DFT results

Calculations on the reaction CH3OH* → CH3* + OH* on Ir(211) precovered with 1.6 (Cp) per nm² (simulation cell of 1.82 nm² in the surface plane) with rev-vdW-DF2 (remark: this method missed its lab check on clean surfaces' barriers) yield an activation barrier from the adsorbed reactant of 1.48 eV, a reverse activation barrier from the separately adsorbed products of 2.56 eV and an energy of the transition state relative to the gas-phase reactant of 0.68 eV.